HfNb3CN3 in Amm2 was studied in PET-OMat-S (machine-learned potential), where its bulk modulus equals 260 GPa.
MnCr2O4 in Fd-3m was studied in PBE (remark: doubtful: it includes the strain energy of another functional's geometry), where its formation energy equals -1.87 eV per atom.
A 2D form of boron antimonide was studied in LDA (remark: without LO-TO splitting), where its highest zone-center phonon frequency equals 733 cm⁻¹.
zinc tin nitride in P-6m2 was studied in rVV10, where its formation energy equals 0.70 eV per atom.
MoCrC2 in P63/mmc (-3% biaxial strain in the (0001) plane) was studied in PET-OMat-S (machine-learned potential), where its energy relative to the unstrained cell equals 34.43 meV/atom and its mean in-plane stress, positive in tension equals -20.49 GPa.
Within PBEsol, zincblende Si0.5Ge0.5 (+3.6% biaxial strain in the (110) plane) is found to have a volume of 22.5 Å³ per atom.
Within r2SCAN+rVV10, a 2D form of ordered W0.5Mo0.5S2 (+3.2% uniaxial strain along a shortest lattice vector) is found to have an energy relative to the unstrained cell of 12.14 meV/atom and a uniaxial stress, positive in tension of 4.024 N/m.
Zn2HfSnO6 in R3 (+2.4% biaxial strain in the (11-20) plane) was studied in HSE06@PBE, where its calculated smallest direct gap equals 4.296 eV.